Simulation summary

CH4N2O in #62 / HSE06+D3 / volumetric mass density 1.528 g/cc / average nearest-neighbor distance 1.074 Å / cell length a 7.606 Å / unit-cell edge length b 7.105 Å / cell length c 4.832 Å / average O-site bond length (first coordination sphere) 1.259 Å
CaZrP2O8 in #12 / HSE / volumetric mass density 3.335 g/cc / average nearest-neighbor distance 1.633 Å / cell length a 8.269 Å / unit-cell edge length b 5.339 Å / cell length c 7.247 Å / lattice parameter β (conventional cell) 89.75 degrees
perovskite rubidium calcium hydride, +2.4% biaxial strain in the (001) plane / HSE / volumetric mass density 2.212 g/cc / average nearest-neighbor distance 2.470 Å / shortest Rb–X distance (X in the first shell) 3.227 Å / distance from rubidium to the furthest atom in its first coordination sphere 3.280 Å / strain component in the direction normal to (001) -0.988 %
CuSn5Sb4 in I4/mmm / r²SCAN / volumetric mass density 6.978 g/cc / average nearest-neighbor distance 2.900 Å / cell length a 4.262 Å / cell length c 29.98 Å / mean distance between the copper site and the 6 closest atoms 2.887 Å